Simulation summary

With r2SCAN+D4, from the optical spectrum, we obtain for Th2Te5 (#12) an intraband plasma frequency of 3.33 eV.
Calculations on BaBe2S3 (Cmcm) with r2SCAN yield a formation energy from the elements of -1.61 eV per atom.
Calculations on AuHg2 (#140) with r2SCAN yield a mean atomic volume of 22.5 Å^3/atom.
Calculations on ZnBeTeSe (#160) with HSE06 yield a calculated energy band gap of 2.47 eV.
Calculations on ScWB3 (#63) with r2SCAN yield a G-modulus of 235 GPa and a Young's modulus of 543 GPa.
Calculations on SmNiB4 (#139) with r2SCAN yield a G-modulus of 153 GPa and a Young's modulus of 363 GPa.
Calculations on TaIrGe (F-43m) (gap: HSE06, wavelength: 365, period: 100, width: 30, height: 150) with an index that was given by hand (remark: with an index that was given by hand) yield a polarization extinction ratio (PER) of the wire grid at 365 nm of 53.1 dB, a transmission of the wire grid at 365 nm of 59 %, a thin-film refractive index (n) at λ = 365 nm of 3.90 and a film k at 365 nm of 2.69.
Calculations on ZrTiNb (#156) with r2SCAN yield a largest atomic magnetic moment of 0.81 μ_B, a μ_0M_s of 0.00 T, a Fermi-level spin polarization magnitude of 0.00 % and an E(lowest non-FM order) − E(FM) of -15 meV per magnetic atom.
With r2SCAN, we obtain for the (110) surface of Ta2H3 (Fdd2) a surface energy γ of 0.90 J m-2.
With r2SCAN, we obtain for the (102) face of chalcopyrite ZnGeSb2 a surface energy γ of 0.61 J m-2.
With HSE06, we obtain for Ag2ZnSiTe4 (I-4) a mean atomic volume of 30.1 Å^3/atom.
Calculations on YSnSi (#63) (spin-orbit: if heavy) with the Boltzmann equation for a metal (on r2SCAN's electron-phonon coupling, with PBEsol's spin-orbit correction) yield a phonon-limited electrical resistivity at 300 K (r2SCAN, including any spin-orbit correction) of 18.61 μΩ·cm, a phonon-limited electrical resistivity at 300 K in the lowest-resistivity direction of 11.34 μΩ·cm, an electrical resistivity anisotropy ratio (max/min) of 4.98, an electron mean free path λ at 300 K (r2SCAN, with any SOC correction) of 8.6 nm, a Drude relaxation time at 300 K (r2SCAN, with any spin-orbit correction) of 9.9 fs and a ρ(300 K) for 8 nm × 8 nm wire (r2SCAN, SOC-corrected where applicable) of 21.3 μΩ·cm.
Calculations on LaCu2O4 (#12) with r2SCAN+U yield a largest atomic magnetic moment of 0.63 μ_B, a μ_0M_s of 0.00 T and an E(lowest non-FM order) − E(FM) of -14.1 meV per magnetic atom.
Calculations on Ti5Sn3O16 (#115) with r2SCAN+U yield a compression modulus of 185 GPa.
With r2SCAN, we obtain for SrPd2Au4 (#139) a bandwidth of hyperbolic dispersion of 0.00 eV, a C* of 6, a color coordinate L* of 78, a red–green coordinate a* of 4, a color coordinate b* of 4 and a lowest plasma energy ħω_p over all polarisations of 3.06 eV.
With r2SCAN+U, we obtain for Pt2TiO6 (#60) a G-modulus of 105 GPa and a Young's modulus of 274 GPa.
Calculations on the (02-21) surface of Pd2In2Ga (P-3m1) with r2SCAN yield a workfunction of 4.29 eV.
With r2SCAN, we obtain for the (100) surface of ErZr2TaRu4 (P4/mmm) a surface energy γ of 2.19 J m-2.
With r2SCAN+rVV10, we obtain for the (01-15) face of A7 Sb a surface energy γ of 0.43 J m-2.
With Boltzmann equation in r2SCAN, we obtain for In2B3Se3 (#2) (temperature: 300) an average lattice thermal conductivity at 300 K from the Boltzmann transport equation with r2SCAN of 0.76 W/mK, a mean phonon Γ/ω (r2SCAN, 300 K) of 2.3 % and a relative coherence contribution to the lattice thermal conductivity at 300 K (r2SCAN) of 16 %.
Calculations on ordered NiGe0.5Si0.5 (#11) with r2SCAN yield a ρ of 7.18 g cm⁻³, a formation energy with respect to competing phases of 33 meV/atom, an atomization energy per atom of 4.83 eV per atom and an electronic density of states at the Fermi level N(EF) of 0.27 per eV per atom.
With r2SCAN, we obtain for Re2Mn3Be (#63) a largest atomic magnetic moment of 2.45 μ_B, a μ_0M_s of 0.00 T, a Fermi-level spin polarization magnitude of 0.00 % and an E(lowest non-FM order) − E(FM) of -78 meV per magnetic atom.
With r2SCAN+rVV10, we obtain for RbB4N4 (#187) a ΔR between polarizations at 1550 nm of 85 points.
Calculations on MgB2C (#38) with r2SCAN yield a ρ of 2.53 g cm⁻³, a formation energy with respect to competing phases of 138 meV/atom, an atomization energy per atom of 5.50 eV per atom and an electronic density of states at the Fermi level N(EF) of 0.14 per eV per atom.
With r2SCAN, we obtain for K3Pb5ThF17 (P1) a ρ of 6.67 g cm⁻³, a formation energy with respect to competing phases of 24 meV/atom and an atomization energy per atom of 4.47 eV per atom.
With r2SCAN, we obtain for YBiHf2O7 (Cc) a formation energy from the elements of -3.24 eV per atom.
With r2SCAN, we obtain for Mg2NiCu3 (#166) a ρ of 6.04 g cm⁻³, a formation energy with respect to competing phases of -1 meV/atom, an atomization energy per atom of 3.43 eV per atom and an electronic density of states at the Fermi level N(EF) of 0.32 per eV per atom.
With vdW-DF3-opt2, we obtain for Ti2Nb2C3Br2 (P-3m1) a formation energy from the elements of -0.92 eV per atom.
With r2SCAN, we obtain for DyGaAl (P63/mmc) a G-modulus of 54 GPa and a Young's modulus of 130 GPa.
Calculations on BaGe (Cmcm) (spin-orbit: if heavy) with anisotropic Eliashberg theory in r2SCAN yield a r2SCAN superconducting critical temperature from the anisotropic Eliashberg equations with any spin–orbit coupling (SOC) correction applied of 0.0 K.
With r2SCAN, we obtain for Na5Sr6Mg7 (#164) a mean atomic volume of 35.6 Å^3/atom.
With AMSET without the carriers' screening of phonons (r2SCAN's bands fitted to HSE06's, with spin-orbit coupling), we obtain for Tl2InGaTe4 (#121) (temperature: 600, bands: hse06, carriers: electrons, doping: 19) a S (AMSET, ne = 10¹⁹ cm⁻³, T = 600 K) of -412 μV/K, a peak n-type thermoelectric power factor S²σ at 600 K from AMSET of 18.4 μW/(cm K²), an AMSET power factor at 600 K and optimal electron doping along the most favourable axis of 24.8 μW/(cm K²), an AMSET peak σS² along the most favourable axis divided by σS² along the least favourable axis at equal n-type doping and 600 K of 1.6 and a zT_max (n-type, 600 K, assumed κ_lat) of 0.70.